First-principles data

We ran rev-vdW-DF2//r2SCAN+rVV10 on the reaction SiCl4 → SiCl3* + Cl* (dissociative adsorption) on bare Si(100), with buckled dimers (p(2×2)) (1.18 nm² surface cell) (remark: not checked against measurements) and found that its ΔE_ads of the pre-reaction complex (negative when bound) is -0.48 eV, its reaction energy ΔE (separated reactants → product) is -2.21 eV and its reaction energy (from the separated reactants to the product, at the best site found) is -2.50 eV.

When the reaction O-SiH2(NHtBu)* + H → O-SiH2* + tBuNH2 (ligand's removal by a hydrogen atom; following O-H* + SiH2(NHtBu)2 → O-SiH2(NHtBu)* + tBuNH2; the grafted Si is bonded to one O of the surface) on α-cristobalite SiO₂(101) surface with a single-silanol density of 4.9 nm⁻² (surface cell area 1.63 nm²) is calculated with HSE06-D3(BJ)//r2SCAN+rVV10 (remark: not checked against measurements), the adsorption energy of the reactant before it reacts (negative values mean binding) is -0.03 eV, the E_rxn (separated products vs. separated reactants) is 0.54 eV and the ΔE_rxn from the separated reactants to the separated products, at the most favourable site found is 0.48 eV.